Calculated properties

With r2SCAN+rVV10, we obtain for CsCu<sub>2</sub>PuCl<sub>8</sub> in P-3m1, no. 164 an on-site magnetic moment m_Cu of -0.39 Bohr magnetons and an on-site magnetic moment m_Pu of 4.04 Bohr magnetons.
Calculations on TlV2Cl8 in C2/m with r2SCAN+U+rVV10 yield an on-site magnetic moment m_V of 1.34 Bohr magnetons.
Calculations on WNi14Al in P4/mmm with r2SCAN yield an on-site magnetic moment m_W of -0.09 Bohr magnetons.
With r2SCAN, we obtain for TiFeSi in Pnma an on-site magnetic moment m_Ti of -0.11 Bohr magnetons and an on-site magnetic moment m_Fe of 2.21 Bohr magnetons.
With r2SCAN, we obtain for Ba<sub>2</sub>MnNpS<sub>6</sub> in C2/m, no. 12 an on-site magnetic moment m_Mn of 3.87 Bohr magnetons and an on-site magnetic moment m_Np of 2.20 Bohr magnetons.
Calculations on TiNi<sub>2</sub>Pd<sub>6</sub> in C2/m, no. 12 with r2SCAN yield an on-site magnetic moment m_Ti of -0.16 Bohr magnetons and an on-site magnetic moment m_Ni of 0.80 Bohr magnetons.
With r2SCAN, we obtain for PbGaNpO<sub>5</sub> in C2/c, no. 15 an on-site magnetic moment m_Np of 1.78 Bohr magnetons.
Calculations on BaEu<sub>2</sub>V<sub>2</sub>O<sub>8</sub> in R-3m, no. 166 with r2SCAN yield an on-site magnetic moment m_Eu of 6.65 Bohr magnetons and an on-site magnetic moment m_V of 0.11 Bohr magnetons.